CuLi2PS4 (space group I-4) by HSEsol → Debye temperature (elastic) 351.6 K
LiRhS2 (space group R-3m) by PBEsol → Debye temperature (elastic) 352.5 K
AgBSe2 (space group C2/m) by PET-OMat-S (machine-learned potential) → Debye temperature (elastic) 195.1 K
BeBiNa (space group P63/mmc) by HSE06 → Debye temperature (elastic) 231.4 K
Cr3SiW2 (space group Amm2) by PBEsol → Debye temperature (elastic) 428.5 K
BiCa4ITe2 (space group I4/mmm) by PBEsol → Debye temperature (elastic) 220.0 K
MgS2Sn (space group P63mc) by rVV10 → Debye temperature (elastic) 218.3 K
AuClI2Li4 (space group P2/m) by PBEsol → Debye temperature (elastic) 215.6 K
CrHf5 (space group Cmmm) by PBEsol → Debye temperature (elastic) 245.5 K
magnesium selenide (space group R3m) by PET-OMAD-S (machine-learned potential) → Debye temperature (elastic) 203.2 K
InGa2NAs2 (space group Imm2) by PET-OMAD-S (machine-learned potential) → Debye temperature (elastic) 314.4 K
Cd2MgS5Zn2 (space group R3m) by PBEsol → Debye temperature (elastic) 275.8 K
Ga3AlAs3Sb (space group Amm2) by MACE-MPA-0 (machine-learned potential) → Debye temperature (elastic) 277.0 K
C4TaV2W (space group Pmm2) by PBEsol → Debye temperature (elastic) 696.4 K
Ba4SiGeS4Se4 (space group Pm) by PET-OMat-S (machine-learned potential) → Debye temperature (elastic) 193.7 K
ordered Ga0.2Al0.8Sb (space group Cm) by PET-OMat-S+D3(BJ) (machine-learned potential) → Debye temperature (elastic) 270.2 K
RbCuS (space group P63/mmc) by HSE06 → Debye temperature (elastic) 284.4 K
ordered GeTe0.25Se1.75 (space group P3m1) by MACE-MPA-0 (machine-learned potential) → Debye temperature (elastic) 143.3 K
BaS3Sn (space group C2/m) by PBEsol → Debye temperature (elastic) 222.7 K
CrNb6 (space group C2/m) by PBEsol → Debye temperature (elastic) 221.6 K
LuO6Sr2W (space group C2/m) by HSE06 → Debye temperature (elastic) 366.2 K
C5Si3Ti2 (space group P3m1) by PBEsol → Debye temperature (elastic) 723.5 K
CGeSi4 (space group P3m1) by PBEsol → Debye temperature (elastic) 520.8 K
AuKSe (space group Pnma) by PET-MAD-S 1.6 (machine-learned potential) → Debye temperature (elastic) 100.9 K
As6GaIn5 (space group C222) by PET-MAD-S 1.6 (machine-learned potential) → Debye temperature (elastic) 244.1 K
AlSnTi2 (space group I-4m2) by HSE06 → Debye temperature (elastic) 465.8 K
IrTi (space group Pnma) by PBEsol → Debye temperature (elastic) 298.3 K
AuFK2 (space group R-3m) by PBEsol → Debye temperature (elastic) 153.7 K
SrLa2ZrO6 (space group R-3) by PBEsol → Debye temperature (elastic) 392.3 K
Y4AsP2Te (space group Cmmm) by HSE06 → Debye temperature (elastic) 373.2 K
InGaAlP3 (space group Pmm2) by PET-OMat-S (machine-learned potential) → Debye temperature (elastic) 388.0 K
AsBaBiCaZn (space group Cmc21) by MACE-MPA-0+D3(BJ) (machine-learned potential) → Debye temperature (elastic) 202.1 K